r²SCAN, against HSE06's band edges run on YBiAl2O6 in Pmn21, interstitial Li finished: defect's donor level, below the conduction-band bottom = 0.60 eV, defect's acceptor level, above the valence-band top = 3.74 eV, defect's deepest level, from the nearer band edge = 0.60 eV
r²SCAN, against HSE06's band edges run on tetragonal Be₂PoTe in No. 122, Hᵢ center finished: defect's donor level, below the conduction-band bottom = 1.83 eV, defect's deepest level, from the nearer band edge = 0.54 eV, defect's acceptor level, above the valence-band top = 0.54 eV, formation energy of interstitial H⁺ at the valence-band top = 1.63 eV
r²SCAN, against HSE06's band edges run on orthorhombic Ca₂O₃Sr in No. 70, Ruᵢ center finished: defect's donor level, below the conduction-band bottom = 1.94 eV, defect's acceptor level, above the valence-band top = 3.96 eV, defect's deepest level, from the nearer band edge = 2.04 eV
r²SCAN, against HSE06's band edges run on monoclinic FInO₄W in No. 15, Hᵢ center finished: defect's donor level, below the conduction-band bottom = 1.76 eV, defect's deepest level, from the nearer band edge = 1.76 eV, formation energy of interstitial H⁺ at the valence-band top, from H2 gas = -2.73 eV
r²SCAN, against HSE06's band edges run on Ca2MgWO6 in P21/c, interstitial Ni finished: defect's donor level, below the conduction-band bottom = 1.28 eV, defect's deepest level, from the nearer band edge = 1.84 eV
r²SCAN+rVV10, against HSE06's band edges run on chalcopyrite LiInTe2 in I-42d, Te vacancy finished: defect's donor level, below the conduction-band bottom = 1.77 eV, defect's acceptor level, above the valence-band top = 1.74 eV, defect's deepest level, from the nearer band edge = 0.57 eV
r²SCAN, against HSE06's band edges run on HfSnO4 in Cmmm, interstitial H finished: defect's donor level, below the conduction-band bottom = 0.02 eV, defect's deepest level, from the nearer band edge = 0.02 eV, formation energy of interstitial H⁺ at the valence-band top, from H2 gas = -1.88 eV
r²SCAN+rVV10, against HSE06's band edges run on Al6AsP5 in P31m, Si on P's site finished: defect's donor level, below the conduction-band bottom = 2.36 eV, dopant acceptor level above the valence-band top = 0.72 eV, defect's deepest level, from the nearer band edge = 0.72 eV
r²SCAN, against HSE06's band edges run on CaAl2O4 in P21/m, N on O's site finished: defect's donor level, below the conduction-band bottom = 5.89 eV, defect's acceptor level, above the valence-band top = 2.86 eV, depth of N's deepest level = 2.86 eV
r²SCAN, against HSE06's band edges run on Al3SiCN3 in Cmc21, interstitial Co finished: defect's donor level, below the conduction-band bottom = 1.79 eV, defect's acceptor level, above the valence-band top = 3.34 eV, defect's deepest level, from the nearer band edge = 1.79 eV
r²SCAN, against HSE06's band edges run on orthorhombic CaGeO₄Zn in No. 62, Co(Ca) center finished: defect's donor level, below the conduction-band bottom = 2.64 eV, depth of Co's deepest level = 1.79 eV
r²SCAN, against HSE06's band edges run on orthorhombic Bi₂O₇Ti₂ in No. 46, Naᵢ center finished: defect's donor level, below the conduction-band bottom = 0.41 eV, defect's deepest level, from the nearer band edge = 0.41 eV